r²SCAN run on Mn4TiZr, thin film exposing the (10-10) face, about 12 Å thick finished: E_vac − E_F = 3.5 eV
GGA-PBEsol run on AlGa2Sb3 (space group Cmc21, #36), (100) slab, 19.4 Å film finished: EA = 3.9 eV
LDA run on Co2Si3, thin film exposing the (0001) face, about 9 Å thick, with Ge for the outermost Si finished: E_vac − E_F = 4.9 eV
HSE run on InScK2O4 (space group P2/m, #10) finished: V/N = 14 Å³ per atom
GGA-PBEsol run on AlZn5Sr6 (space group Cmmm, #65) finished: bulk modulus B_0 = 29 GPa
r2SCAN+rVV10 run on MgCoO3 (space group R-3) finished: largest single-site spin moment (m_max) = 0.703 μ_B
HSE run on AlCu4 (space group P-3m1, #164), (0001) slab, 20.3 Å film (remark: doubtful: it includes the strain energy of another functional's geometry) finished: surface energy = 1.5 J m-2
HSE run on CoAuO2 (space group R-3m, #166), neutral vacant Co site (VCo), 28-atom cell (remark: doubtful: the moment doesn't fit the electron count, so bands are partly filled on this k-mesh) finished: calculated widest gap in the density of states around E_F = 1.292 eV, calculated E_LUMO − E_HOMO = 0.000 eV, net spin magnetisation per cell = 1.501 μ_B, largest single-site spin moment (m_max) = 0.215 μ_B
GGA-PBEsol run on Al5Mo (space group C2/c, #15), substitutional Mn on the Al site (MnAl) (next to 9 Al and 3 Mo), 1 in 30 finished: density of states N(E) averaged over approximately E_F ± 0.4 eV = 0.280 states/eV per atom, spin polarization near E_F = -7.06 %, net spin magnetisation per cell = 3.687 μ_B, largest single-site spin moment (m_max) = 3.033 μ_B
mBEEF run on Sn3Ge2Si (space group Cm, #8), (010) slab, 8.6 Å film, hydrogen-capped finished: calculated lowest direct band-gap energy E_dir = 1.448 eV
GGA-PBEsol run on AlTa4Si (space group I422, #97), (100) slab, 9.3 Å film finished: density of states N(E) averaged over approximately E_F ± 0.2 eV = 0.848 states/eV per atom
HSE run on Ni3CoYb2Si4 (space group C222, #21) finished: density of states N(E) averaged over approximately E_F ± 0.4 eV = 0.397 states/eV per atom, spin polarization near E_F = 16.06 %, largest single-site spin moment (m_max) = 1.298 μ_B
r²SCAN run on Ni3Mg (space group P63/mmc, #194) finished: lattice parameter a = 5.153 Å, lattice parameter c = 4.127 Å, ρ_calc = 7.012 g/cm³, mean distance to the closest neighbouring atom = 2.490 Å, shortest interatomic distance = 2.460 Å
r²SCAN run on GaCu2Ca2 (space group C2/c, #15), (010) slab, 11.1 Å film finished: mean distance to the closest neighbouring atom = 2.646 Å, z_max − z_min of the slab's atomic positions = 9.981 Å, shortest interatomic distance = 2.358 Å
r²SCAN run on GeSi12C (space group R3m, #160), substitutional In on the Ge site (InGe), 1 in 4 finished: density of states N(E) averaged over approximately E_F ± 0.4 eV = 0.073 states/eV per atom
AM05 run on VZnScO4 (space group Imma, #74), neutral Sc on the vanadium site (Sc_V), 28-atom cell finished: density of states N(E) averaged over approximately E_F ± 0.4 eV = 0.305 states/eV per atom, spin polarization near E_F = 96.57 %, net spin magnetisation per cell = 5.996 μ_B, largest single-site spin moment (m_max) = 1.701 μ_B